Calculated properties

| Formula | Space group | Functional | Result |
|---|---|---|---|
| K2BiNpO6 | Fm-3m, cubic | r2SCAN shifted to the HSE06 gap+SOC | absorption coefficient at 589 nm from direct transitions 0.44 per μm; ideal solar cell efficiency for a 0.5 μm thick absorber with direct absorption only 9.6 % |
| LaEuH5 | I41md, tetragonal | r2SCAN | theoretical band-gap energy 0.0 eV |
| Ti2Pt8Si | Immm, orthorhombic | r2SCAN | ΔEf -0.8 eV atom⁻¹ |
| SrCu4Al6 | P-6m2, hexagonal | r2SCAN | R(450 nm) 64 %; R(550 nm) 64 %; R(633 nm) 66 %; R(650 nm) 66 % |